{"compound": "interstitial B at the coincidence interface of B20 CoSi(001) with Ru(0001)", "system": "one solute atom per 0.96 nm², matched at 5:15 surface cells, rotated by 11.6°, Ru strained by 2.5% and -1.4%", "method": "r²SCAN", "remark": "not checked against measurements; an idealized interface, with no sites tried inside the Ru; r2SCAN probably overstates its magnetism; the host has moments that may be an artifact; the interface was relaxed in a higher electronic state; the conductor would break within itself first", "free-surface segregation energy from an interstitial site in bulk CoSi (negative if bound) (solute on the Ru fracture surface) [eV]": -2.98}